We ran DFT (r2SCAN) on interstitial Ge in amorphous SiOCN containing 11% H (in charge state 0, mean value across supercells) (remark: the glass is a bond-switching model) and found that its Bader charge of Ge at the migration saddle point is 0.61 e, its net spin moment at the migration saddle point is 0.0 μ_B, its nearest-neighbor distance of Ge at the transition state of migration is 1.89 angstrom and its glass strain energy at the top of the migration barrier is 3.63 eV.
We ran DFT (r2SCAN) on diffusion of interstitial Ge in dinickel silicide (Ni₂Si) (Pnma) (cell setting with b < a < c) and found that its q_Bader(Ge) at the transition state is -0.15 e, its magnetic moment of Ge at the transition state is 0 μ_B, its relaxation volume at the saddle point is 24.4 Å^3, its shortest Ge-Ni interatomic distance at the saddle point is 2.17 angstrom and its shortest Ge-Si interatomic distance at the saddle point is 2.25 angstrom.
We ran DFT (r2SCAN) on vacancy-assisted Ge migration in titanium silicon carbide (Ti₃SiC₂) (P6₃/mmc) (substitutional on the Si site, paired with V_Si) and found that its q_Bader(Ge) at the transition state is -1.20 e, its magnetic moment of Ge at the transition state is 0.01 μ_B, its relaxation volume at the saddle point is 3.6 Å^3, its shortest Ge-Si interatomic distance at the saddle point is 2.45 angstrom and its shortest Ge-Ti interatomic distance at the saddle point is 2.51 angstrom.
When Ni_Ge in rutile germanium dioxide (P4₂/mnm) (charge 0, atom: Ge with 6 O at 1.87 to 1.91 Å, 2.9 Å from the defect) is calculated with DFT (r2SCAN), the net Bader charge on Ge in the ground state is 2.58 e and the Bader charge difference Δq of Ge (defective minus pristine crystal) is 0.00 e.
When a Ge atom (in GeH2; bonded to 2 H, and to 2 O of the surface) of the adsorbed product of the step O-H* + O-GeH3* → (O)2GeH2* + H2 (earlier: Ge2H6 binds at O-H and loses GeH3 as GeH4; GeH3 = germyl) on am-SiO₂ with a surface OH concentration of 4.1 per nm² (θ = 0.69 nm⁻²) is calculated with r²SCAN on r²SCAN+rVV10 geometries (remark: one small patch, and a learned potential made the glass; the surface is metastable, as it has a lower form; the product may have lower forms), the Ge Bader charge (ground state) is 1.90 e, the Bader atomic charge q(Ge) in the core-hole final state, hole charge counted is 2.09 e and the adsorbate Bader electron gain in the core-hole state (overstates charge transfer) is 0.37.
When the Ge_La–Ge_La pair in hexagonal lanthanum oxide (P3̄m1) (charge 0, atom: Ge with 4 O at 1.76 to 1.82 Å, part of the defect) is calculated with DFT (r2SCAN), the net Bader charge on Ge in the ground state is 2.36 e.
When a surface Ge atom (bonded to Cl and Si, and to F and N of the adsorbate; 1.2 Å below the adsorbate-free surface's top heavy atom) beside reacted NF3 (split into FN (on Ge and Si), F (on Si) and F (on Ge)) on Cl-terminated Si₀.₅Ge₀.₅(100)-(2×1) (one Cl per dimer atom) (θ = 0.82 nm⁻²) is calculated with r²SCAN on r²SCAN+rVV10 geometries (remark: one random arrangement of the alloy; other products may be lower), the Ge Bader charge (ground state) is 1.51 e and the Bader atomic charge q(Ge) in the core-hole final state, hole charge counted is 1.53 e.
When S on Ge's site next to S on Ge's site in diamond-cubic Ge (Fd-3m) (at the measured lattice, charge +2) is calculated with DFT (r2SCAN), the mean QTAIM charge q(Ge) of 6 atoms 3.2 Å from the centre of the defect is 0.27 e, the mean QTAIM charge q(Ge) of 4 atoms 4.1 Å from the centre of the defect is 0.01 e and the mean QTAIM charge q(Ge) of 6 atoms 5.2 Å from the centre of the defect is 0.01 e.
We ran DFT (r2SCAN) on Ge on Zr's site next to N on O's site in monoclinic ZrO2 (P21/c) (charge +1, on the O site with 3 Zr at 2.05 to 2.16 Å, atom: Ge with 4 O at 1.79 to 1.98 Å and 1 N at 1.88 Å, part of the defect) and found that its net Bader charge on Ge in the ground state is 2.38 e.
We ran DFT (r2SCAN) on germanium interstitial in amorphous In₂O₃ (in charge state +4, mean value across supercells) (remark: a learned potential made the glass) and found that its Bader charge of Ge in the initial state of the migration is 2.45 e, its total magnetic moment in the initial state of migration is 0.0 μ_B, its nearest-neighbor distance of Ge in the initial state of migration is 1.75 angstrom and its glass strain energy at the initial minimum of the migration path is 6.37 eV.
When Geᵢ in Ta₄N₃ (I4/mmm) (defect rock salt, vacancies ordered) is calculated with DFT (r2SCAN), the Ge Bader charge is -1.13 e, the μ(Ge) is 0 μ_B, the trace of the relaxation volume tensor is 15.5 Å^3, the shortest Ge-Ta interatomic distance is 2.38 angstrom and the shortest Ge-N interatomic distance is 3.03 angstrom.
When substitutional Ge on the Ta site in amorphous TaB₂ (unweighted average over sites) is calculated with DFT (r2SCAN) (remark: a learned potential made the glass), the net Bader charge of Ge is 0.39 e, the atoms-in-molecules (AIM) volume of Ge is 13.1 Å^3, the Ge magmom is 0 μ_B and the nearest-neighbor distance of Ge is 2.12 angstrom.